| Compound | Case | Method | Remark | Impurity segregation energy with respect to the substitutional position in bulk Cu (negative = attractive) [eV] |
|---|---|---|---|---|
| Te solute atom at the [001] symmetric tilt Σ5 (310) grain boundary in face-centred cubic Cu | substituting for Cu 2.1 Å from the boundary plane, one solute atom per 0.81 nm² | r²SCAN | this method missed its lab check | -0.51 |